According to PBEsol, NbTiCa2O6 (P4/mmm) has a lowest optical phonon at the zone centre (negative if imaginary) of -62.58 cm⁻¹.